Within r2SCAN+rVV10, NaNbMo3Se6S2 (P63/mmc) is found to have a magnetic moment of 0.00 μB/atom.